First-principles data

Task: estimate the LAK on r2SCAN geometries result for an In atom (bonded to 6 O at 2.10 to 2.27 Å) in amorphous InGaZnO4 (defect-free, quenched sample 8) (remark: such values missed their lab check, which had only other elements; a learned potential made the glass; the sign means little, as η is near 1).
Answer: ¹¹⁵In C_Q -146 MHz

Task: estimate the RPBE//rev-vdW-DF2 result for bond scission in Ti(CH2)(CH3)* giving Ti(CH3)* and CH2* on C49-TiSi2(021) terminated by Si atoms (lattice constants a < c < b) (remark: this method puts whole depositions too far uphill).
Answer: ΔE_rxn (species adsorbed separately) 0.02 eV

Task: estimate the r2SCAN ΔSCF on r2SCAN+rVV10 geometries result for a C atom (in C4H12N2Sn; bonded to 3 H and N; C-N 1.46 Å; one of 3 alike) of the adsorbed product of the step O-Sn(NMe2)3* + H → O-Sn(NMe2)2* + HNMe2 (earlier: Sn(NMe2)4 binds at O-H and loses NMe2 as HNMe2) on α-cristobalite SiO2(101) with 4.9 Q³ silanols/nm² (θ = 0.61 nm⁻²) (remark: not checked against measurements; the product may have lower forms).
Answer: shift in C 1s binding energy from that of C bonded to 3 H and N in tetrakis(dimethylamido)tin(IV) vapour 0.40 eV, initial-state C 1s binding-energy shift vs. C bound to 3 H and N in gas-phase TDMASn 1.00 eV and final-state (screening) part of the C 1s shift (relative to C bonded to 3 H and N in gaseous Sn(NMe2)4) -0.60 eV

Task: estimate the HSE06 ΔSCF on r2SCAN+rVV10 geometries result for a C atom (bonded to 3 H and Si; one of 3 alike) of intact adsorbed SiMe3(OH) on bare Si(100), with buckled dimers (p(2×2)) (coverage 0.85 per nm²) (remark: not checked against measurements; at best metastable, as a reacted form is lower).
Answer: core-level C 1s binding-energy shift (relative to C bonded to 3 H and Si in gaseous SiMe3(OH)) -0.13 eV